## amorphous InGaZnO4, Ga atom (with a share of the trapped electrons; neighbours O at 1.85, 1.88 and 1.90 Å; nearest metal In at 2.62 Å; 1.63 Å from the defect) at an O vacancy (charge 0; the missing O was bonded to 1 In, 1 Ga and 1 Zn; nearest metals In at 1.6 Å, Ga at 1.6 Å, Zn at 2.7 Å, Zn at 3.1 Å and Ga at 3.4 Å)
r2SCAN ΔSCF results
remark: not checked against measurements; a learned potential made the glass
XPS chemical shift ΔE$_{b}$ of the Ga 2p level relative to its mean in the defect-free film: -0.68 eV